Calculations on Li2SrAg2P2 (R-3m) with DFT-r2SCAN yield an electronic DOS in a window of about ±0.2 eV centered on the Fermi energy of 0.053 states/eV per atom.
With DFT-r2SCAN, we obtain for the (100) surface of PuCu2Si2 (I4/mmm) (3.9 Å film) (remark: not the ground state) a total magnetic moment per atom of 1.1 μ_B/atom.
With PET-MAD-S 1.6 (machine-learned potential), we obtain for Sn substituting for Si (site 5 of 8) in GeSi4C2 (Cm) (1 in 24) a substitution energy E_sub of 1.9 eV.
With DSH, we obtain for AgNCO (R-3) a calculated widest band gap in the vicinity of the Fermi level of 6.116 eV and a calculated energy gap between occupied and unoccupied states of 6.116 eV.
With DFT-HSE06, we obtain for the (100) face of MgCd2O3 (Cmc21) (slab thickness = 5.3 Å) a CBM depth below vacuum of 3.7 eV.
Calculations on the (110) face of MgGa2 (I4/mmm) (slab thickness = 8.6 Å) with DFT-PBEsol yield a WF of 3.9 eV.
With DFT-r2SCAN, we obtain for Hf substituting for Nb (next to 8 Mn and 6 Nb) in Nb3Mn2Ru (P4/mmm) (1 in 12) a substitution energy E_sub of -0.5 eV.
Calculations on a neutral vacant Si site (VSi) (4-fold site) in Ca2Cu4ZnSi3 (P-4m2) (30-atom cell, chemical potentials of the pure elements) with DFT-r2SCAN yield a formation energy E_f of 1.9 eV.
With DFT-HSE06, we obtain for a neutral Se-on-S antisite (site 1 of 3) in Cd6S5Se (R3) (24-atom cell) a mean radial displacement of the defect's first coordination shell (positive outward) of 0.084 Å and a largest displacement of a host atom of 0.090 Å.
Calculations on Nb2CSe2 (R-3m) with rev-vdW-DF2 yield a single-crystal elastic constant C33 of 52.96 GPa, a single-crystal elastic constant C44 of 10.43 GPa and a ν_VRH of 0.258.
With MS2, we obtain for CaPd6Bi (P4/mmm) an electronic DOS in a window of about ±0.4 eV centered on the Fermi energy of 0.580 states/eV per atom.
With DFT-r2SCAN, we obtain for a neutral vacant Te site (VTe) (site 2 of 2) in TlAsTe2 (R3m) (28-atom cell, chemical potentials of the pure elements) a formation energy E_f of 1.8 eV.